Simulation summary

LDA predicts that TaNbVSi6 [P2] (remark: doubtful: the k-mesh, or the interpolation on it, may be too coarse) has a density of states within about 0.2 eV of the Fermi level of 0.439 states/eV per atom.
PBEsol gives rutile WO2 [P42/mnm] (+2.4% biaxial strain in the (001) plane) (remark: doubtful) a density of states within about 0.2 eV of the Fermi level of 0.230 states/eV per atom.
r2SCAN gives Cd2Mg2S3Te [Pmmm] a density of states within about 0.2 eV of the Fermi level of 0.056 states/eV per atom.
r2SCAN predicts that Ru2TaSn [Fm-3m] has a density of states within about 0.2 eV of the Fermi level of 1.142 states/eV per atom and a mean Fermi velocity of 2.055 10⁵ m/s.